Simulation summary

With r2SCAN meta-GGA, we obtain for Os$_2$N in P6$_3$/mmc a total magnetic moment per atom of 0.0 μB/atom.
Calculations on Li$_3$Mn$_4$As$_4$ in P-42m (double counting: fixed, bands: r2scan, kelvin: 600, wavelength: 5000) with r2SCAN+DMFT at 600 K with no U on the anions and a fixed double counting, paramagnetic, from the conductivity under 0.5 eV yield a ħω_p (DMFT, σ(ω) integrated from 0 to 0.5 eV) of 1.92 eV.
With r2SCAN+rVV10, we obtain for Ag$_2$Mg$_7$Cd$_4$I$_{18}$Br$_6$ in P312 a total magnetic moment per atom of 0.0 μB/atom.
Calculations on CaZn$_2$Sb$_2$ in P-3m1 with r2SCAN+rVV10 yield an elastic shear modulus of 18 GPa and a modulus of elasticity in tension of 49 GPa.
Calculations on WB$_2$S$_4$ in P6$_3$/mmc with r2SCAN+rVV10 yield an elastic shear modulus of 38 GPa and a modulus of elasticity in tension of 93 GPa.
With r2SCAN+rVV10, we obtain for the (001) surface of KYTe4 in P4/nbm (remark: may be polar) a surface energy per unit area of 0.6 J m-2.
With r2SCAN meta-GGA, we obtain for the (011) face of Ca$_2$BiNbO$_6$ in P2$_1$/c (remark: may be polar) a surface energy per unit area of 1.0 J m-2.
With r2SCAN meta-GGA, we obtain for HfTi$_3$Ir$_4$GeSb$_3$ in P-43m a total magnetic moment per atom of 0.0 μB/atom.
Calculations on K3Co4As4 in I-43m (double counting: fixed, bands: r2scan, kelvin: 600, wavelength: 5000) with r2SCAN+DMFT at 600 K with no U on the anions and a fixed double counting yield a PM-phase bandgap E$_g$ in the DMFT calculation of optical spectra of 0.0 eV, a DMFT reflectance at 5000 nm of 75 %, a DMFT-calculated linear absorption coefficient for 5000 nm light of 17.5 per μm, a DMFT optical conductivity integrated up to 0.5 eV, normalized to the band-structure value of 103 %, a flat-surface solar absorptivity calculated by DMFT of 45 % and a visible light transmittance of a 10 nm metal film (DMFT) of 41 %.
With r2SCAN+rVV10, we obtain for KAlSn$_5$ in P1 a volume per atom of 32 A^3/atom.
Calculations on orthorhombic CuRb2TaTe4 in Fddd, No. 70 (temperature: 300) with Boltzmann equation in the hybrid HSE06 yield a mean fractional phonon linewidth ⟨Γ/ω⟩ at T = 300 K from HSE06 of 9.8 %.
Calculations on Be$_2$SiO$_4$ in I-42d (temperature: 300) with Boltzmann equation in r2SCAN yield an orientation-averaged phonon thermal conductivity at 300 K from r²SCAN Boltzmann transport calculations of 85.16 W m-1 K-1, a smallest principal value of the lattice thermal conductivity tensor at 300 K from the Boltzmann transport equation with r²SCAN of 84.29 W m-1 K-1, a κ$_L$,max/κ$_L$,min at 300 K (r2SCAN, BTE) of 1.02, an average frequency-normalised phonon linewidth at 300 K (Boltzmann transport, r2SCAN) of 0.31 % and a r2SCAN BTE coherent share of κ$_{lat}$ at 300 K of 0.73 %.
With r2SCAN meta-GGA, we obtain for the (10-10) face of Ba$_3$IrN$_3$ in P6$_3$/m a WF of 2.2 eV.
With r2SCAN meta-GGA, we obtain for LuV(BO$_3$)$_2$ in R-3 a theoretical bandgap energy of 1.0 eV.
Calculations on K$_2$Ba$_3$Ta$_2$W$_2$O$_{15}$ in P-3m1 (temperature: 300) with r2SCAN meta-GGA yield a c-axis lattice thermal conductivity at 300 K from the Boltzmann transport equation with r2SCAN of 2.18 W m-1 K-1.
With r2SCAN+rVV10, we obtain for Li$_2$PdSn in F-43m an E$_p$,mid/E$_p$,max of the three principal plasma energies of 1, an integrated solar absorptance A$_{sol}$ of an optically flat surface of 19 %, a luminous transmittance in daylight (10 nm film) of 72 %, a localized surface plasmon resonance quality factor −ε$_1$/ε$_2$ at 633 nm of 5.80, a spectral reflectance at 633 nm of 91 % and a polarization-dependent reflectance difference (633 nm) of 0 points.